First-principles data

At the r2SCAN level, C on O's site with added H near the interface of amorphous Al2O3 on amorphous InGaZn4O7 (1.9 Å into the amorphous InGaZn4O7 from interface 1) (remark: one site in one model; a metastable level in HSE06; the glass itself may hold the carrier; the passivant doesn't stay bonded at the defect; its depth differs with its charge; the same calculation in HSE06 missed its lab check) shows a trap energy E_T − E_V for the +2/+1 transition, with respect to the a-InGaZn4O7 valence band of 0.89 eV.